Computed values

SrCa(O₂)₂ (space group No. 5) by DFT (r2SCAN) => splitting of the top two valence bands 0.29 eV